{"compound": "hexagonal La2O3", "space_group": "P-3m1", "system": "vanadium on the La site, charge 0, spin 1, about C3v symmetry, nucleus: La with 7 O at 2.34 to 2.73 Å, 3.39 Å from the atom with the most spin, mean of 3 alike", "method": "HSE", "remark": "hardly checked against measurements for such a metal; the isotropic part lacks core polarization", "A_iso(¹³⁹La) [MHz]": 12.2, "b(¹³⁹La) (A∥ = a_iso + 2b) [MHz]": 0.45}